Compound  Case  Method  Remark  C 1s core-level shift relative to C bonded to O and 2 C in gas-phase Hacac (heavy-atom neighbors at 1.31, 1.38 and 1.49 Å) [eV]
amorphous SiO2 with 2.1 OSiMe3 and 2.1 OH per nm²  C atom (in C5H8O2; bonded to 2 C and O) of reacted acetylacetone (enol) (turned into C6H11O2 (with CH3 from the slab, on Si)), coverage 0.69 per nm²  HSE06 ΔSCF on r2SCAN+rVV10 geometries  not checked against measurements; one small patch, and a learned potential made the glass; the surface is metastable, as it has a lower form; other products may be lower  -1.88